Computed values

crystal & case & method & remark & result \\
\hline
the aqueous cleavage of the Ge-O bond of GeH(SiH3)2-OH (a cluster model of SiGe) by H3PO4 & 3 further explicit waters, etchant at 1 mol/L, associative path & r2SCAN-D4/SMD//B3LYP-D4 & this method missed its lab check & Gibbs energy change ΔG for forming the prereaction complex from the separated reactants at 25 °C 12.0 kJ/mol; G$_{rel}$ of the Ge–O bond-forming, H-transfer transition state TS1 (25 °C, zero at separated reactants) 39.3 kJ/mol; ΔG$_{IM}$ relative to the sum of the isolated reactants (adduct intermediate, T = 25 °C) 14.5 kJ/mol; Gibbs free energy of the product complex relative to the separated reactants at 25 °C -4.3 kJ/mol \\
adlayer of ZrCp on Al-terminated D023-ZrAl3(110) & 2.45 nm² cell & optB88-vdW//rev-vdW-DF2 & not checked against measurements & average formation energy per adsorbate at a coverage of 3.7 nm⁻², relative to bulk Zr and gas-phase CH$_{4}$ and H$_{2}$ 3.78 eV; average formation energy per adsorbate at a coverage of 4.1 nm⁻², relative to bulk Zr and gas-phase CH$_{4}$ and H$_{2}$ 3.98 eV \\
antipolar o-HfO$_{2}$ (Pbca) with 6.25% of cation sites occupied by Y and 6.25% by Nb & clamped to the polar phase's (001) plane at +2% biaxial strain, in its own lowest orientation, one quasi-random Hf28Y2Nb2O64 cell & PBEsol & not checked against measurements & minimum pseudocubic lattice parameter 4.924 Å; intermediate axis length of the pseudocubic unit cell 5.130 Å; longest pseudocubic lattice constant 5.341 Å \\
wet-etch step in which aqueous HF$_{2}$⁻ breaks the Si-O bond of the SiO$_{2}$ cluster model SiF$_{3}$-OSiH$_{3}$ & 6 further explicit waters, etchant at 1 mol/L, associative path & ωB97M-V/SMD//B3LYP-D4 & this method missed its lab check & electronic energy change from the isolated reactants to intermediate 3 (adduct) -106.0 kJ/mol; electronic energy of TS4 (Si–O bond cleavage) relative to the separated reactants -80.4 kJ/mol; electronic energy of the post-reaction complex with respect to the separated reactants -80.7 kJ/mol \\
transition state of the gas-phase ligand exchange Ni(CH2CHCH2)Cp + SiCl4 → NiCpCl + SiCl3CH2CHCH2 & singlet path & ωB97X-D3(BJ) & - & Si-C distance (forming bond) 2.05 Å; forming-bond Si-C Mayer BO 0.66 \\
(101) face of α-cristobalite (SiO$_{2}$) bearing 4.9 single silanols (≡Si–OH) per square nanometre & reaction O-SiH2I* + OH → O-SiHI* + H2O (hydrogen abstraction by a radical; following O-H* + SiH2I2 → O-SiH2I* + HI; the grafted Si is bonded to one O of the surface), 1.63 nm² cell & HSE06-D3(BJ)//r2SCAN+rVV10 & - & calculated band gap of the thin slab before the reaction step (surface states included) 6.28 eV; highest occupied orbital energy E$_{HOMO}$ of the unreacted slab (vacuum level at zero) -7.59 eV; slab LUMO energy relative to vacuum before the reaction step -1.31 eV; calculated gap between the highest occupied and lowest unoccupied levels of the reacted thin slab (surface states included, any gaseous product removed) 2.78 eV; vacuum-referenced highest occupied level of the reacted slab once any volatile product has desorbed -6.13 eV; slab LUMO energy relative to vacuum after the reaction step (any gaseous product removed) -3.34 eV \\
short-circuited NbN(111)/wz-Al$_{0.86}$B$_{0.14}$N(0001)/NbN(111) heterostructure with each electrode terminated by its Nb plane & 8 cation planes thick, ordered alloy with zigzag chains of the rarer cation, rock-salt NbN strained to fit the film, single domain & PBEsol with a finer k-mesh on r2SCAN+rVV10 geometries & the same calculation in r2SCAN+rVV10 missed its lab check; an electrode reconstructed; an interface reacted; includes any change in the interface's bonding & electron barrier change ΔΦ$_{n}$ upon polarization switching (away from the electrode minus toward it) -0.40 eV \\
amorphous In-Zn oxide (In:Zn = 1:3) & In atom (bonded to 6 O at 2.09 to 2.37 Å), defect-free, quenched sample 6 & LAK on r2SCAN geometries & such values missed their lab check, which had only other elements; a learned potential made the glass; the sign means little, as η is near 1 & ¹¹⁵In C_Q 225 MHz \\